Computed values

MnFe4Co5 (P2/m) by GGA-PBEsol (remark: doubtful) -> mean bond length between the Co site and its 12 nearest neighbours 2.436 Å